DFT results

## Fe4Co3Ni [R-3m, no. 166]
DFT (r2SCAN) results
formation energy from the elements: -0.1 eV per atom

## BaGeF4 [C2/m, no. 12]
r²SCAN+rVV10 results
formation energy from the elements: -3.3 eV per atom